crystal  symmetry  theory  energy of mixing from ScInO3 and YInO3 in the R3c structure [meV/atom]  hole mass (harmonic mean over directions) [m_e]
Y3ScIn4O12  R3  GGA-PBE  7.617  2.653